DFT (PBEsol) gives the (100) ClNU surface in P4/nmm (d_slab = 7.6 Å) (remark: doubtful) a workfunction of 3.15 eV.
LAK gives the (001) wolframite-type MgO₄W surface in P2/c (d_slab = 7.4 Å) an ionization energy of 7.28 eV.